First-principles data

We ran PBE on a neutral I monovacancy (V_I) in HgCdAsI (No. 160) (cell size N_atoms = 28) and found that its average outward relaxation of the first-neighbor shell around the defect is 0.393 angstrom and its maximum displacement of a host atom from its unrelaxed position is 0.472 angstrom. We ran PBEsol on a neutral O monovacancy (V_O) (site 3 of 5) in MgH2MoO5 (No. 2) (cell size N_atoms = 36) and found that its average outward relaxation of the first-neighbor shell around the defect is -0.032 angstrom and its maximum displacement of a host atom from its unrelaxed position is 0.318 angstrom. When a neutral Ga antisite on the In site (Ga_In) (next to 4 As) in GaIn2PAs2 (No. 156) (cell size N_atoms = 24) is calculated with PBE, the average outward relaxation of the first-neighbor shell around the defect is -0.124 angstrom and the maximum displacement of a host atom from its unrelaxed position is 0.160 angstrom. We ran PBEsol on a neutral Ti monovacancy (V_Ti) in FeB-type TiSi (No. 62) (cell size N_atoms = 32) and found that its average outward relaxation of the first-neighbor shell around the defect is -0.096 angstrom and its maximum displacement of a host atom from its unrelaxed position is 0.135 angstrom. When a neutral W monovacancy (v_W) (site 1 of 2) in W2VN3 (No. 38) (cell size N_atoms = 30) is calculated with r2SCAN, the average outward relaxation of the first-neighbor shell around the defect is 0.069 angstrom and the maximum displacement of a host atom from its unrelaxed position is 0.091 angstrom. When a neutral Ni monovacancy (V_Ni) in Ni2B (No. 140) (cell size N_atoms = 24) is calculated with PBE, the average outward relaxation of the first-neighbor shell around the defect is -0.031 angstrom and the maximum displacement of a host atom from its unrelaxed position is 0.138 angstrom. We ran PBE on a neutral Mn vacancy in CsMnI3 (P63/mmc) (30-atom cell) and found that its average outward relaxation of the first-neighbor shell around the defect is 0.137 angstrom and its maximum displacement of a host atom from its unrelaxed position is 0.423 angstrom. We ran PBE on a neutral Ge monovacancy (V_Ge) in ordered Ge0.25Si0.75 (No. 156) (36-atom simulation cell, -1.5% equibiaxial strain parallel to (0001)) and found that its average outward relaxation of the first-neighbor shell around the defect is -0.353 angstrom and its maximum displacement of a host atom from its unrelaxed position is 0.432 angstrom. We ran PBEsol on a neutral Zr vacancy in Hf3ZrC4 (Cmmm) (32-atom cell) and found that its average outward relaxation of the first-neighbor shell around the defect is 0.090 angstrom and its maximum displacement of a host atom from its unrelaxed position is 0.095 angstrom. When a neutral B monovacancy (V_B) (site 1 of 2) in AlTaB4 (No. 47) (cell size N_atoms = 24) is calculated with PBE, the average outward relaxation of the first-neighbor shell around the defect is 0.052 angstrom and the maximum displacement of a host atom from its unrelaxed position is 0.133 angstrom. We ran PBEsol on a neutral Si vacancy in SrAl2Si2 (P-3m1) (30-atom cell) and found that its average outward relaxation of the first-neighbor shell around the defect is -0.059 angstrom and its maximum displacement of a host atom from its unrelaxed position is 0.174 angstrom. When a neutral Se antisite on the Pb site (Se_Pb) (next to 5 S and 1 Se) in ordered PbSn2S1.5Se1.5 (No. 6) (cell size N_atoms = 24) is calculated with PBEsol, the average outward relaxation of the first-neighbor shell around the defect is 0.097 angstrom and the maximum displacement of a host atom from its unrelaxed position is 0.562 angstrom.